Calculated properties

crystal & symmetry & method & electron effective mass [mₑ] \\
\hline
KGeTe3 & P-1 & N12 & 0.59 \\